Task: estimate the r2SCAN+rVV10 result for an O atom (in Cl2MoO; bonded to Mo, and to Si and Co of the surface) of reacted MoOCl4 (split into Cl2MoO (on Co and Si), Cl (on Si) and Cl (on Co and Si)) on bare CoSi2(111), ending in a Si-Co-Si trilayer (coverage 0.91 per nm²) (remark: other products may be lower).
Answer: O–Mo bond length 1.99 Å, O–Si bond length to the surface 1.69 Å, O–Co bond length to the surface 1.96 Å and z − z(top heavy atom of the adsorbate-free surface) 1.1 Å

Q: What does r2SCAN+rVV10 give for a surface O atom (bonded to Mo of the adsorbate; accepting an H bond from O; 1.6 Å above the adsorbate-free surface's top heavy atom) beside reacted MoF6 (split into F5MoO (with O from the slab, on Ga) and F (on Ga)) on hydroxylated β-Ga2O3(010), with 5.8 terminal OH and 5.8 bridging OH per nm² (coverage 0.73 per nm²) (remark: other products may be lower)?
A: The distance from surface O to the bonded Mo atom of the adsorbate is 1.70 Å and the acceptor···H separation in the H bond accepted from O–H is 1.58 Å.